Simulation summary

an O-vacancy defect near the Hf0.5Zr0.5O2(100) (orthorhombic)/Al2O3 (amorphous) interface (a-Al2O3 side of interface 1, d = 0.7 Å) was studied in HISS (remark: one site in one model; shallow levels aren't counted; a lower structure may be missing), where its lowest-energy charge state with the Fermi level at the valence-band maximum of orthorhombic Hf0.5Zr0.5O2 equals 2 e and its stable charge state with the Fermi level at the CBM of orthorhombic Hf0.5Zr0.5O2 equals 0.00 e.